DFT results

LDA gives Zr6Ti3VAg2 (I4mm) (remark: doubtful: it includes the strain energy of another functional's geometry) an excess enthalpy over a mechanical mixture of P4/mmm Zr3Ti2Ag and P4/mmm Zr3V2Ag of 15.40 meV atom⁻¹. HSE06 predicts that the (100) surface plane of NbRhNi (#38) (13.5 Å film) has a vacuum work function of 4.43 eV. PBEsol predicts that niobium-site titanium (Ti_{Nb}) in Ta2NbMo5 (#139) (1 in 4) has a substitution energy E_sub of -0.01 eV. HSE06 gives neutral antisite magnesium on the tin sublattice (Mg_{Sn}) (site 1 of 2) in CsRbMgSn (#38) (32-atom cell) a M_tot per cell of 2 μ_B and a largest atomic spin magnetic moment of 0.172 μ_B. HSE06 predicts that the (001) surface of MgS2 (Pa-3) (6.1 Å film) has a theoretical bandgap of 3.52 eV. PET-OMAD-S (machine-learned potential) gives a neutral Ti-on-W antisite in TiNbWAl (F-43m) (32-atom cell, from the pure elements) a ΔEf of 0.27 eV. r2SCAN gives the (110) surface of InBN2 (I-42d) (9.5 Å film) an E_vac − E_VBM of 5.10 eV. r2SCAN predicts that a neutral hafnium vacancy (V_{Hf}) (site 2 of 4) in Hf4Ti2CN5 (#1) (24-atom cell, from the pure elements) has a ΔEf of 2.95 eV.